Calculated properties

rev-vdW-DF2//r2SCAN+rVV10 gives the reaction YCl3* + en(g) → YCl3(en)* (en = ethylenediamine) at a top Y atom (originally bonded to 5 O) on bare bixbyite-type Y₂O₃(111) (1.94 nm² cell) (remark: not checked against measurements; a state may be metastable) a ΔE_uptake of the ligand of -0.82 eV.
rev-vdW-DF2//r2SCAN+rVV10 predicts that the reaction Hf(CF3COO)* + F* + CF3COOH(g) → Hf(CF3COO)2* + HF(g) at a top Hf atom (originally bonded to 6 F; already out on the surface, 6.3 Å from its lattice site) on fluorine-terminated m-HfO₂(1̄11) with a F surface density of 18.3 nm⁻² (in a rebuilt form of the surface, 1.31 nm² cell) (remark: not checked against measurements; the surface has many rebuilt forms, and lower ones may exist; the surface is metastable, as it has a lower form) has a ΔE_uptake of the ligand of -0.28 eV.
HSE06-D3(BJ)//r2SCAN+rVV10 predicts that the reaction Si(hfac)3* + Hhfac(g) → Si(hfac)4* + H* (on O) at a top Si atom (originally bonded to 4 O) on a-SiO₂ with 1.4 free OH/nm² (1.45 nm² cell) (remark: not checked against measurements; a state is an ion pair, not a neutral adsorbed molecule; a state may be metastable; another Si also takes a fifth neighbour, which the equation doesn't show; crowded by its periodic images; one patch of a glass that a learned potential made; the site is in a strained three-membered ring; the surface is metastable, as it has a lower form) has a ΔE_uptake of the ligand of 0.30 eV.
ωB97M-V//r2SCAN+rVV10 gives the reaction SnBr3* + F* + HBr(g) → SnBr4* + HF(g) at a top Sn atom (originally bonded to 6 F) on SnF₄(001) slab (1.65 nm² cell) (remark: not checked against measurements; a state may be metastable) a ΔE_uptake of the ligand of 0.00 eV.